DFT results

With HSE06, we obtain for silicon-site zirconium in beta-Si₃N₄ in P6₃/m (charge -1, spin 1/2, about Cs symmetry, nucleus: N with 3 Si at 1.73 to 1.76 Å, 3.16 Å from the atom with the most spin) a nitrogen-14 hyperfine interaction tensor eigenvalue closest to zero of 22.2 MHz, an intermediate-magnitude principal value of the ¹⁴N hyperfine tensor of 22.3 MHz, a largest-magnitude principal value of the ¹⁴N hyperfine tensor of 26.1 MHz and a core-polarization contribution to the ¹⁴N isotropic hyperfine coupling constant of -0.60 MHz.
With HSE06, we obtain for a vacancy of N in BN in F-43m (charge 0, spin 1/2, about D2d symmetry, nucleus: N with 4 B at 1.56 Å, 3.89 Å from the atom with the most spin, mean of 8 alike) a nitrogen-14 hyperfine interaction tensor eigenvalue closest to zero of 0.76 MHz, an intermediate-magnitude principal value of the ¹⁴N hyperfine tensor of 0.80 MHz, a largest-magnitude principal value of the ¹⁴N hyperfine tensor of 1.27 MHz and a core-polarization contribution to the ¹⁴N isotropic hyperfine coupling constant of -0.11 MHz.
With HSE06, we obtain for a nitrogen-on-oxygen antisite complexed with an oxygen monovacancy in sinoite (Si₂N₂O) (charge +2, spin 1/2, about Cs symmetry, nucleus: N with 3 Si at 1.70 to 1.73 Å, 2.78 Å from the atom with the most spin, mean of 2 alike) a nitrogen-14 hyperfine interaction tensor eigenvalue closest to zero of -0.34 MHz, an intermediate-magnitude principal value of the ¹⁴N hyperfine tensor of -0.47 MHz, a largest-magnitude principal value of the ¹⁴N hyperfine tensor of 5.49 MHz and a core-polarization contribution to the ¹⁴N isotropic hyperfine coupling constant of -1.80 MHz.
Calculations on a vacancy of N in wurtzite AlN in P63mc (charge 0, spin 1/2, about Cs symmetry, nucleus: N with 4 Al at 1.88 to 1.89 Å, 1.88 Å from the atom with the most spin) with HSE06 yield a nitrogen-14 hyperfine interaction tensor eigenvalue closest to zero of 22.4 MHz, an intermediate-magnitude principal value of the ¹⁴N hyperfine tensor of 22.7 MHz, a largest-magnitude principal value of the ¹⁴N hyperfine tensor of 30.6 MHz and a core-polarization contribution to the ¹⁴N isotropic hyperfine coupling constant of -2.16 MHz.